Computed values

According to GGA-PBEsol, K<sub>3</sub>Br<sub>2</sub>I [#187] has an elastic constant C<sub>13</sub> of 8.92 GPa, an elastic constant C<sub>33</sub> of 30.55 GPa, an elastic constant C<sub>44</sub> of 8.17 GPa, a polycrystalline Poisson's ratio ν (Hill average) of 0.297, a longitudinal sound velocity v<sub>l</sub> (polycrystalline) of 2.779 km s⁻¹ and an aggregate shear-wave velocity V<sub>S</sub> of 1.492 km s⁻¹. At the PBEsol+D3 level, Hg5S3Te2 [R3m] (remark: doubtful: it includes the strain energy of another functional's geometry) shows a heat of formation of -0.1 eV per atom. According to GGA-PBEsol, rhombohedral lanthanum gallate (biaxial ε<sub>∥</sub> = -0.75%, (0001) plane) (remark: doubtful) has a harmonic average of the effective mass of holes over crystal directions of 1.281 m₀. According to rigid-ion Morse (force field), ordered Mg<sub>0.25</sub>Zn<sub>0.75</sub>O [#121] (biaxial ε<sub>∥</sub> = +3%, (001) plane) has a volume per atom of 12 Å^3/atom.